DFT results

When Zr at the Au position in gold dialuminide (space group Fm-3m, #225) (chemical potentials bounded by the elemental phases or spontaneous vacancy formation, competing compounds not considered) is calculated with RPBE on r²SCAN geometries (remark: not checked against measurements), the solution energy of Zr under Au-rich conditions, relative to bulk Zr is 3.22 eV and the solution energy of Zr under Al-rich conditions, relative to bulk Zr is 1.96 eV.
We ran r²SCAN ΔSCF on r²SCAN+rVV10 geometries on a surface W atom (bonded to 10 W, and to F and C of the adsorbate; 0.1 Å above the adsorbate-free surface's top heavy atom) beside reacted CF2 (split into CF (on W) and F (on W)) on pristine W(110) (at a coverage of 0.88/nm²) (remark: its lab check passed, but had no case like this; other products may be lower) and found that its W 4f7/2 binding energy (referenced to the Fermi level, calibrated to one measured line) is 31.50 eV, its W 4f7/2 binding energy shift relative to the substrate peak is 0.11 eV, its initial-state part of BE(W 4f7/2) − BE(substrate W 4f7/2) is 0.34 eV and its final-state component of the W 4f7/2 CLS (referenced to the substrate line) is -0.23 eV.
We ran HSE06 on the C-Mg pair (C_O–Mg_Zr) in baddeleyite (zirconium(IV) oxide) (charge +1, spin 1/2, on the O site with 3 Zr at a mean 2.09 Å, about C1 symmetry, nucleus: O with 1 C at 1.36 Å and 2 Zr at 2.11 to 2.43 Å, 1.36 Å from the atom with the most spin) (remark: this charge is never the stable one) and found that its ¹⁷O A-tensor eigenvalue of smallest magnitude is -4.32 MHz, its ¹⁷O A-tensor eigenvalue of intermediate magnitude is -5.55 MHz, its ¹⁷O A-tensor eigenvalue of largest magnitude is -59.5 MHz and its core-polarization contribution to the ¹⁷O isotropic hyperfine coupling constant is 13.4 MHz.
We ran LAK ΔSCF on r²SCAN geometries on an added Al atom (bonded to 5 O at 1.79 to 2.06 Å; 3.3 Å into the monoclinic HfO2(010) from the electrode's outer plane) at Al on Hf's site (3.3 Å into the monoclinic HfO2(010) from the electrode's outer plane) in a stack of monoclinic HfO2(010) film with Mo(110) top and bottom electrodes and 5.6 × 10¹⁴ cm⁻² of extra oxygen (remark: atoms' shifts narrowly missed their lab check; one small model of the interface; atoms move off their sites; the oxide's binding energies are probably too high) and found that its Al 2p BE (vs. E_F, calibrated to one measured line) is 74.82 eV.
When Mo at the Ga position in ordered Ga0.75Al0.25P (space group P-43m, #215) (ordered alloy) is calculated with DD-RSH-CAM, the shortest Mo–P bond length, q = +1 is 2.36 Å, the displacement of Mo from the lattice site in charge state +1 is 0.02 Å, the shortest Mo–P bond length, q = 0 is 2.35 Å, the displacement of Mo from the lattice site in charge state 0 is 0.01 Å, the shortest Mo–P bond length, q = -1 is 2.34 Å and the displacement of Mo from the lattice site in charge state -1 is 0.02 Å.
We ran r²SCAN ΔSCF on r²SCAN+rVV10 geometries on a Hf atom (bonded to 4 Cl, and to 2 O of the surface) of intact adsorbed HfCl4 on ZnO(10-10) (wurtzite, clean surface) (at a coverage of 0.75/nm²) (remark: its lab check passed, but had no case like this; its calibration, in a metal, may not carry over; less sure, as electrons probably drifted into a level that the hole pulls down; less sure for a transition metal in a compound) and found that its Hf 4f7/2 core ionization energy (relative to the vacuum level of the surface with no adsorbate, calibrated using one experimental peak) is 22.70 eV.
We ran r2SCAN on AlSb (space group F-43m) (in shear on (111) along [-1-12], other stresses relaxed) and found that its shortest Al–Sb bond length at peak stress among bonds present in the unstrained crystal is 2.61 Å and its max. Al-Sb interatomic distance at max. stress (zero-strain neighbor list) is 2.80 Å.
We ran HSE06 on a Si vacancy near the interface of SiO2 on Si(001) (model 3) (7.6 Å into the Si from interface 1, at a site bonded to 4 Si) (remark: one site in one model) and found that its total spin magnetisation in charge state -2 is 0.00 μ_B and its shortest Si-Si distance across the vacancy in charge state -2 is 2.55 Å.
We ran r²SCAN+rVV10 on wurtzite Al0.75Sc0.25N doped with Zr (6.25% of cation sites), charge-compensated by cation vacancies (2.08% of cation sites) ((0001) epitaxial film, -2% biaxial strain, alloy modeled by one Al32Sc12Zr3N48 SQS, polarization reversal of 48 formula units along the lowest path found without constraints) and found that its volume per cation site at the transition state is 22.71 Å3, its transition-state c/a ratio is 1.585 and its theoretical bandgap energy (at the transition state) is 2.5 eV.
When Co(Me-amd)2 adsorbed on Co/Si-terminated CoSi2(110) (Me-amd: N,N'-dimethylacetamidinate) is calculated with RPBE//rev-vdW-DF2 (remark: the same calculation in rev-vdW-DF2 missed its lab check), the adsorbate binding energy (negative = attractive) is -0.51 eV and the formation energy taking Co(s), CH4(g), NH3(g) and H2(g) as the reference states is 11.74 eV.
When a Ga atom (neighbours O at 1.88, 1.89, 1.90 and 2.00 Å; H at 1.77 Å; nearest metal In at 2.96 Å; 1.77 Å from the defect) at interstitial H (charge -1; as H on metal; nearest metals Ga at 1.8 Å, In at 1.9 Å, Ga at 2.5 Å, Ga at 2.9 Å and Ga at 3.1 Å) in amorphous In-Ga-O with In:Ga = 2:1 is calculated with r²SCAN ΔSCF (remark: not checked against measurements; a learned potential made the glass; usually not the lowest form at this charge; without the cell's charged background, about 0.2 eV higher per unit of positive charge), the Ga 2p BE shift vs. mean Ga BE of the defect-free film is -0.27 eV.
When the Sn-vacancy pair (Sn_Ga–Vac_Ga) in monoclinic gallium sesquioxide (charge 0, spin 1, on the Ga site with 4 O at a mean 1.84 Å and the Ga site with 4 O at a mean 1.84 Å, about C2h symmetry, nucleus: Ga with 6 O at 1.92 to 2.08 Å, 1.98 Å from the atom with the most spin, mean of 4 alike) is calculated with PBEsol on HSE06 geometries, the ⁶⁹Ga quadrupole coupling constant is 11.2 MHz and the Voronoi spin population of the atom is -0.006 electrons.